Calculated properties

hexagonal Mg₂Ni by r2SCAN → plasma energy 4.04 eV, r.m.s. Fermi speed 4.73 ×10⁵ m/s, product of electrical resistivity ρ and carrier mean free path λ 15.4 ×10⁻¹⁶ Ω m², smallest principal plasma frequency 3.64 eV, largest principal plasma frequency 4.72 eV, ρλ product along the best axis 12.1 ×10⁻¹⁶ Ω m²
TiPt3Cu2 (Cmmm) by r2SCAN → unscreened plasma energy of the conduction electrons 4.55 eV, minimum unscreened plasma energy over polarizations 3.98 eV, solar absorptance of an opaque sample 40 %, light transmittance τ_v of a 10 nm layer 12 %, spectral width of the indefinite-permittivity range 0.00 eV, absorptive part ε_2 of the interband dielectric function averaged from 800 to 2500 nm 31
FrYMnSe₃ (Cmcm) by HSE06 → calculated direct band gap 3.01 eV, calculated energy gap including spin-orbit interaction 2.95 eV
LaY3S4 (Cmmm) by r2SCAN → average volume per atom 22.2 Å³ per atom
Ag2AuSn (I-4m2) by r2SCAN → Ag-4d N(E_F) per eV per Ag atom 0.035, Au-5d N(E_F) per eV per Au atom 0.058, Sn-5s N(E_F) per eV per Sn atom 0.047, Sn-5p N(E_F) per eV per Sn atom 0.41
Ba₂Ca (R-3m) by r2SCAN → unscreened plasma energy of the conduction electrons 1.33 eV, minimum unscreened plasma energy over polarizations 1.11 eV, lowest volume plasmon energy E_p 7.03 eV, −Re(ε)/Im(ε) at a wavelength of 633 nm 0.67, solar absorptance of an opaque sample 42 %, light transmittance τ_v of a 10 nm layer 47 %
CuMn₃Sn₂S₈ (R3m) by r2SCAN → main component V_zz of the EFG tensor at Cu 1.44 ×10²¹ V/m², electric field gradient asymmetry η at the copper nucleus 0.07, abs(C_Q) for Cu 7.68 MHz, highest Cu NQR frequency 3.84 MHz, main component V_zz of the EFG tensor at Mn 1.48 ×10²¹ V/m², electric field gradient asymmetry η at the manganese nucleus 0.80
Rb₃Sr₂SbO₆ (C2/m) by r2SCAN → formation energy per atom -2.12 eV per atom
4H-BaCrO₃ (P6₃/mmc) by r2SCAN+U → real relative permittivity (n² − k²) at 633 nm 3.7, imaginary relative permittivity (2nk) at 633 nm 1.6
Ba₂SrB₆O₁₂ (R-3c) by HSE06 → calculated electronic band gap 6.49 eV
Yb3Zn11 (Immm) by r2SCAN → mean Bader atomic volume of ytterbium 16.5 Å³, mean Bader atomic volume of zinc 17.7 Å³
ScTi₂Al₄ (I4/mmm) by r2SCAN → elastic stiffness constant C11 174 GPa, elastic stiffness constant C12 92.3 GPa, elastic stiffness constant C13 54.5 GPa, elastic stiffness constant C33 190 GPa, elastic stiffness constant C44 79.7 GPa, elastic stiffness constant C66 102 GPa
ordered W₀.₅Mo₀.₅B (I-4m2) by r2SCAN → ⟨q_Bader⟩(W) 0.82 e, ⟨q_Bader⟩(Mo) 0.75 e, ⟨q_Bader⟩(B) -0.78 e
Pr(HCO₂)₃ (R3m) by r2SCAN → ratio of bulk modulus to shear modulus 2.55, compressional wave velocity 6.01 km/s, v_t 3.05 km/s, average acoustic velocity 3.42 km/s, T_D 467 K, minimal lattice thermal conductivity (k_min) 1.4 W/m·K
Mg₂MnHfO₆ (R3) by r2SCAN+U → hull distance 83 meV per atom, crystallographic density D_x 6.02 g cm⁻³, ΔH_f (incl. SOC) -2.905 eV per atom
CrCoRh₂ (I4/mmm) by r2SCAN → chromium 3d occupation number per atom 4.9, normalized first moment of the occupied Cr 3d projected density of states about E_F -2.31 eV, cobalt 3d occupation number per atom 7.6, normalized first moment of the occupied Co 3d projected density of states about E_F -2.97 eV, rhodium 4d occupation number per atom 8.3, normalized first moment of the occupied Rh 4d projected density of states about E_F -3.01 eV